DFT results

Calculations on Sn2ZnLaSi (I4mm) with MACE-MPA-0 (machine-learned potential) yield a lowest optical-branch frequency at the BZ center (negative for an imaginary mode) of 39.64 1/cm.
With DFT (PBEsol), we obtain for SnPdZr (P6_3mc) an E_f of -0.80 eV per atom.